{"compound": "3C-SiC", "space_group": "F-43m, No. 216", "system": "substitutional molybdenum impurity at the carbon site (Mo_C), charge state +2, off-center Mo, free-carrier scattering neglected, defect concentration 1×10²⁰ cm⁻³", "method": "PBEsol (partly with r2SCAN force constants) + T-matrix and Boltzmann transport", "remark": "the same calculation in r2SCAN missed its lab check on dopants that give free carriers; may not be converged in the phonon mesh; from a small supercell, whose images affect the defect strongly", "LTC at 300 K with the defect modelled solely by its mass difference ΔM [W/m-K]": 195}
{"compound": "HBr adsorbed on the Mo(111) surface", "method": "detailed balance with unit sticking on rev-vdW-DF2", "remark": "this method missed its lab check on binding energies", "log10 k_des (s⁻¹) at 200 °C": 10.1, "log10 k_des (s⁻¹) at 300 °C": 10.8, "log10 k_des (s⁻¹) at 400 °C": 11.3}